compound, symmetry, system, theory, result
Mn2TaMoO6, "R3, no. 146", start: HSE06, DFT (HSE06), bandgap of the HSE06 calculation used as input to G0W0 3.05 eV
Ba3V4Ag3, P-1, -, r2SCAN, volume 27.8 Å^3/atom